Simulation summary

homogeneous gas reaction in which CuCl oxidatively adds SiH2Cl2 to afford Cu(SiH2Cl)Cl2 by ωB97X-D3(BJ) (remark: a species has a lower, rearranged form; an atom bridges the metal and another atom in the product; the path may end in a higher isomer of the product; a species is a high-lying triplet, not what would really form) → ZPE contribution to the enthalpy of reaction -1.8 kJ/mol